{"formula": "Al3B5N6As2", "sg": "Pmm2", "xc": "vdW-DF-cx", "density of states within about 0.4 eV of the Fermi energy [states/eV per atom]": 0.220}
{"formula": "K2CaCl4", "sg": "I4/mmm", "xc": "GGA-PBEsol", "heat of formation [eV atom⁻¹]": -2.18}
{"formula": "AgCuCl6", "sg": "R-3", "xc": "MS2", "density of states within about 0.2 eV of the Fermi energy [states/eV per atom]": 0.608}
{"formula": "LaBaO2Br", "sg": "I4mm", "xc": "GGA-PBEsol", "heat of formation [eV atom⁻¹]": -3.01}